Formula & Space group & Case & Method & Remark & Sr 3d core-level binding energy shift relative to substitutional Sr on the Hf site in charge state -2 [eV] \\
\hline
monoclinic HfO2 & P21/c & Sr on Hf's site next to a vacancy of O, charge -2, on the O site with 3 Hf at 2.04 to 2.14 Å, atom: Sr with 6 O at 2.28 to 2.56 Å, part of the defect & HSE06 ΔSCF on r2SCAN geometries & such values missed their lab check, which had only other elements & 0.10 \\